First-principles data

Crystal & Case & Theory & Remark & Initial-state oxygen 1s core-electron binding energy minus its mean value in the film without defects [eV] & O 1s binding energy shift in the initial-state approximation, relative to the same atom without the defect [eV] \\
\hline
reduced-density amorphous InGaZnO$_{4}$ (ρ = 5.53 g cm⁻³) & O atom (bonded to 2 Ga and 1 Zn; 3.33 Å from the defect) at an O vacancy holding one H (charge -1; as H on metal; the missing O was bonded to 1 Ga and 3 Zn; nearest metals Zn at 2.0 Å, Ga at 2.2 Å, Zn at 2.5 Å, Zn at 2.5 Å and Zn at 2.7 Å) & r2SCAN & not checked against measurements; a learned potential made the glass; it may ionize in a larger cell; metals trap two of the electrons, and in HSE06 such forms are almost never as stable as charge +1; without the cell's charged background, about 0.2 eV higher per unit of positive charge; with the core hole its sign may differ & 0.23 & -0.08 \\